First-principles data

Formula & Space group & Theory & Remark & Magnetic moment [μB per atom] \\
\hline
NdS2 & Pnma & DFT (r2SCAN) & 4f moments left out & 0.0 \\
cubic double perovskite Cs2AgInBr6 & - & HSEsol & - & 0.0 \\
HoOBr & Pmmn, No. 59 & r2SCAN+rVV10 & 4f moments left out & 0.0 \\
Ti4Mn4N & Pmna, No. 53 & DFT (r2SCAN) & - & 0.1 \\